optB88-vdW gives Au2PdIn (space group I4/mmm) a volume per atom of 18.1 Å³/atom.

r²SCAN+rVV10 gives Zr2GeSiO8 (space group C2/m) a volume per atom of 10.6 Å³/atom.

optPBE-vdW predicts that BaSr3Ni4Si4 (space group I4mm) (under biaxial strain of +1.5% in the (100) plane) has a volume per atom of 24.9 Å³/atom.

PBEsol gives ZrTi3Pb2O4 (space group Amm2) (remark: doubtful) a volume per atom of 14.8 Å³/atom.

TM gives Ca2TaO4 (space group I4/mmm) (under an applied pressure of 2 GPa) a volume per atom of 13.4 Å³/atom.

r²SCAN gives Ni5Al4Si (space group P4/mmm) a volume per atom of 11.6 Å³/atom.

PBEsol predicts that LaPbSbO6 (space group P312) (under an applied pressure of 20 GPa) has a volume per atom of 13.0 Å³/atom.

HSE06 predicts that MgK2ZnH5F (space group I4mm) has a volume per atom of 12.6 Å³/atom.

CHGNet 0.3.0 (machine-learned potential) gives CsKH2I4 (space group I422) a volume per atom of 39.9 Å³/atom.

PET-OMat-S (machine-learned potential) predicts that Sc3Pd2Zn (space group P4/mmm) has a volume per atom of 18.4 Å³/atom.

r²SCAN gives SnSi9 (space group R3m) a volume per atom of 21.5 Å³/atom.

PBEsol gives MgHg2ZnSe4 (space group R3m) a volume per atom of 26.5 Å³/atom.